Q: What does r²SCAN+rVV10 give for the band of the skeletal bend at Hf bonded to three Cl and two O (mixed with the antisymmetric Hf-O stretch of O bonded to four Hf; antisymmetric Hf-O stretch of O bonded to three Hf; the lower in wavenumber of 2 such; one mode per cell) at the reacting site after the step HfCl4 → HfCl3* + Cl* on bare monoclinic HfO2(-111) (1.3 nm² cell) (remark: the product may have lower forms; less sure, as it couples to atoms that were held)?
A: The share of the named motion in the band is 31 %.

Task: estimate the r²SCAN+rVV10 result for the band of the rock of GeH3 bonded to Si (mixed with the motion of the slab's own bonds; 2 modes per cell) at the reacting site before the step GeH3* → GeH* + H2(g) (at two bonded surface atoms (Si-GeH3 and Si-H)) on Si(110) covered with hydrogen except at the reacting site (1.3 nm² per periodic cell).
Answer: share of the named motion in the band 79 %

Q: What does r²SCAN+rVV10 give for the band of the rock of CH2 bonded to two C (mixed with the rock of CH3 bonded to C; one mode per cell) at the reacting site after the step O-H* + Ru(EtCp)(dmpd) → O-Ru(EtCp)* + Hdmpd (dmpd = 2,4-dimethylpentadienyl) on (101) surface of α-cristobalite SiO₂ with 4.9 Q³ silanols/nm² (1.6 nm² per periodic cell) (remark: the product may have lower forms)?
A: The share of the named motion in the band is 48 %.

Q: What does r²SCAN+rVV10 give for the band of the umbrella of CH3 bonded to Si (2 modes per cell) at the reacting site after the step N-H* + SiMe3(NMe2) → N-SiMe2(NMe2)* + CH4 on β-Si₃N₄(0001) covered with NH₂ (6.0 nm⁻²) and NH (6.0 nm⁻²) (1.5 nm² per periodic cell) (remark: the product may have lower forms)?
A: The share of the named motion in the band is 80 %.